Computed values

Calculations on Mg2Sn5S5Se2 (R3m) with SCAN yield a calculated band gap of 0.0 eV.